[GGA-PBEsol] intermetallic Cr2Ni in Fd-3m: formation enthalpy = 0.27 eV atom⁻¹
[HSE] Y3InO (yttrium indium oxide) in Pm-3m: density of states within about 0.4 eV of the Fermi energy = 0.547 states/eV per atom
[DFT-LDA] CaAl2C2 (calcium aluminum carbide) in P-3m1: electron effective mass m* = 0.38 mₑ
[GGA-PBEsol] CaTaIr2Al in I-4m2: c33 = 243.4 GPa, c44 = 34.98 GPa, free-carrier plasma energy averaged over all directions = 3.582 eV, basal-plane Drude plasma energy ħω_p = 3.488 eV, ωp ∥ c = 3.764 eV, product of resistivity and electron mean free path, averaged over directions = 14.51 10⁻¹⁶ Ω m²
[r2SCAN+D3(BJ)] KOsF6 in R-3m: magnetic moment per atom = 0.38 μB/atom
[rVV10] Al2S2IBr in Cm: G_Hill = 8.54 GPa, E_VRH = 22.04 GPa, Voigt-Reuss-Hill Poisson ratio ν_VRH = 0.290
[BEEF-vdW] ZrTiS4Br4 in C2: calculated smallest valence-to-conduction band gap at the same k-point = 1.133 eV
[HSE] intermetallic Zr3W2 in I4/mmm: calculated energy gap = 0.00 eV
[BLYP] Mg2C (magnesium carbide) in Fm-3m, biaxially strained by +3% in the (001) plane, cell otherwise fixed: ΔE vs. the undeformed cell = 19.20 meV atom⁻¹, avg. in-plane stress (+ = tension) = 7.010 GPa
[MGGAC] ordered In0.25Al0.75N in Pm, (010) biaxial strain, ε = +1%: calculated energy gap = 2.74 eV
[r²SCAN] Ba3CaFe2Se9 (barium calcium iron selenide) in P3m1 (remark: not the ground state): density of states within about 0.4 eV of the Fermi energy = 0.493 states/eV per atom, largest on-site spin moment = 3.472 μ_B
[r²SCAN] Pb4CdSnSe6 (lead cadmium tin selenide) in P-3m1: lowest zone-centre optic mode frequency (negative when imaginary) = 25.54 cm-1